First-principles data

crystal, space group, theory, remark, energy relative to the I4/mcm structure [meV/atom]
CoGe2, Pnnm, mBEEF, doubtful: it includes the strain energy of another functional's geometry, 59.65